Simulation summary

Within r2SCAN, Ca<sub>2</sub>InBiN in P4/mmm, #123 is found to have a colour CIELAB (L*) of 77, a colour CIELAB (a*) of 0.00, a colour CIELAB (b*) of -3 and a colour CIELAB (C*) of 3.
(NH<sub>4</sub>)<sub>2</sub>Nd<sub>2</sub>(CO<sub>3</sub>)(C<sub>2</sub>O<sub>4</sub>)<sub>3</sub>·2H<sub>2</sub>O in P-1, #2 was studied in r²SCAN+rVV10, where its electron mass (along [01−1]) equals 2.9 m_e and its electron mass (at 6° from [011]) equals 10 m_e.